Calculated properties

formula, space group, functional, result
Al3CuNi2, "Cmmm, #65", DFT-HSE06, lowest zone-center optical phonon frequency (negative if imaginary) 77.90 cm-1
RbCsF2, "P4/mmm, #123", DFT-PBEsol, formation energy -2.58 eV atom⁻¹